[DFT (LDA)] tetragonal SnGeS4 [I-4, no. 82] (remark: doubtful: it relaxed to a cell whose proportions differ from the given one's by over 8%): mh* (harmonic average over directions) = 0.467 mₑ, GH = 14.55 GPa, Hill-averaged Young's modulus = 36.48 GPa, elastic tensor component C11 = 40.67 GPa, elastic tensor component C12 = 5.00 GPa
[DFT (LDA)] Rb2TeCl6 [I4/m] (remark: doubtful): mh* (harmonic average over directions) = 1.468 mₑ
[DFT-PBEsol] Ba2ZnO2Cl2 [C2/m] (remark: doubtful): mh* (harmonic average over directions) = 2.711 mₑ
[DFT-r2SCAN] cubic TiIrZnAl [F-43m, no. 216]: mh* (harmonic average over directions) = 0.624 mₑ
[rSCAN] chalcopyrite ZnSiN2: mh* (harmonic average over directions) = 1.188 mₑ
[AM05] Sr2Bi2S5 [C2/m]: mh* (harmonic average over directions) = 0.289 mₑ
[DFT-r2SCAN] triclinic Nb4N4SO3 [P1, no. 1]: mh* (harmonic average over directions) = 1.019 mₑ, NbNO–NbNS mixing energy (P21/c endmembers as reference) = 102.5 meV atom⁻¹
[DFT-PBEsol] monoclinic Rb3LaF6 [C2/m, no. 12] (remark: doubtful): mh* (harmonic average over directions) = 3.906 mₑ
[r2SCAN+rVV10] monoclinic InAl4As2Sb3 [Cm, no. 8]: mh* (harmonic average over directions) = 0.204 mₑ
[DFT-r2SCAN] monoclinic Y2Ag2TeSe3 [Cm, no. 8]: mh* (harmonic average over directions) = 0.459 mₑ, highest Gamma-point phonon wavenumber of the calculated cell = 188.2 cm^-1, YAgSe2–YAgTe2 mixing energy (P-421m endmembers as reference) = 8.561 meV atom⁻¹
[DFT-HSE06] monoclinic SrTa2S4O2 [C2, no. 5]: mh* (harmonic average over directions) = 1.022 mₑ
[TASK] orthorhombic Ga3AlPSb3 [Amm2, no. 38]: mh* (harmonic average over directions) = 0.120 mₑ